Calculated properties

r²SCAN predicts that In vacancy decorated with 2 H atoms near the amorphous HfO$_2$/amorphous In$_2$O$_3$ interface (z = 3.0 Å into amorphous In$_2$O$_3$, with z = 0 at interface 1) (remark: one site in one model; a metastable level in HSE06; the glass itself may hold the carrier; includes a wider rearrangement of the stack; a broken-symmetry spin state; the same calculation in HSE06 missed its lab check) has an E$_t$ − E$_v$ (+5/+4), a-In$_2$O$_3$ of 0.28 eV.